DFT results

compound & space group & case & theory & remark & result \\
\hline
amorphous oxide of In and Zn in the atomic ratio 5:1 & - & O atom (bonded to 3 In and 1 Zn at 1.98 to 2.32 Å), defect-free, melt-quenched sample 5 & LAK on r2SCAN geometries & such values missed their lab check; a learned potential made the glass & ¹⁷O quadrupolar coupling constant C_Q 1.71 MHz \\
ordered Hf$_{0.5}$Zr$_{0.5}$O$_2$ & Pc & Si-Si pair (SiHf–SiHf), polar orthorhombic phase, Hf and Zr in alternate (001) planes, charge +1, spin 1/2, about C1 symmetry, nucleus: O with 1 Si at 1.81 Å and 2 Zr at 2.33 to 2.66 Å, with the most spin & r2SCAN on HSE06 geometries & a lower, rearranged state exists & nuclear quadrupole coupling constant of ¹⁷O -9.18 MHz; net spin within the atom's Voronoi cell 0.663 electrons \\
α-cristobalite SiO2(101) with 4.9 single silanols per nm² & - & band of the bend of OH bonded to Hf (one mode per cell) at the reacting site after the step O-Hf(OMe)3* + H2O → O-Hf(OH)(OMe)2* + MeOH (earlier: Hf(OMe)4 monomer binds at O-H and loses OMe as MeOH), 1.6 nm² cell & r2SCAN+rVV10 & such values missed their lab check in r2SCAN+rVV10; the product may have lower forms; less sure, as it couples to atoms that were held & ν̃_harm 741 cm-1 \\
silicon diffusion along the (11$\bar{2}$2)[1$\bar{1}$00] symmetric tilt grain boundary in hexagonal close-packed ruthenium & - & - & r2SCAN & this method missed its lab check & E$_{segr}$ vs the solute in its ground-state site in bulk Ru (<0 = bound) -0.33 eV \\
bilayer of WSiGeN4 (N-Ge-N-W-N-Si-N from the bottom) on WSi2N4 in AbBcBbA CbBaBbC stacking & - & sites labeled bottom to top, uppercase for anions and lowercase for cations, strained to the same lattice parameter & HSE06 on r2SCAN+rVV10 geometries & not checked against measurements & energy of the valence band top at the Gamma point measured from the vacuum level above -4.911 eV; VBM weight on layer 1 from the bottom 99 %; VBM weight on layer 2 from the bottom 1 %; K-valley conduction band edge E$_c$ relative to the vacuum level on the upper side -2.976 eV; fraction of the CBM probability density in layer 1 from the bottom 0.00 %; fraction of the CBM probability density in layer 2 from the bottom 100 % \\
monoclinic ZrO2 & P21/c & Pt on Zr's site, net spin 1 μB at charge -1 and 0 μB at charge -2, in a metastable form at charge -1 & DD-r2SCAN & one charge is never the lowest (negative U); the host also self-traps holes; such values missed their lab check & PL FWHM (0 K, hole capture, initial charge -2) 0.48 eV \\
RuAl & Pm$\bar{3}$m & gallium impurity atoms dissolved, Δμ$_i$ ≤ 0 and vacancy E$_f$ ≥ 0 as the only bounds on the rich limits, no limits from other compounds & r2SCAN & this method missed its lab check; this route is in doubt & Ru-rich equilibrium activation enthalpy of diffusion via V_Ru, with its most stable site as the zero of energy 4.94 eV; equilibrium activation energy Q for diffusion via Al vacancies in the Ru-rich limit, measured from its lowest-energy site 5.60 eV; equilibrium activation energy Q for diffusion via Ru vacancies in the Al-rich limit, measured from its lowest-energy site 2.50 eV; Al-rich equilibrium activation enthalpy of diffusion via V_Al, with its most stable site as the zero of energy 8.86 eV \\
adsorbate-free Cu (111) facet & - & C atom (bonded to 2 H, N and C; one of 2 alike) of intact adsorbed trimethyl(pyrrolidino)silane, 0.67 nm⁻² coverage & r2SCAN+rVV10 & - & internuclear distance of the carbon-hydrogen bond 1.10 angstrom; internuclear distance of the carbon-nitrogen bond 1.51 angstrom; bond distance R(C–C) 1.52 angstrom; z − z(top heavy atom of the adsorbate-free surface) 3.0 angstrom \\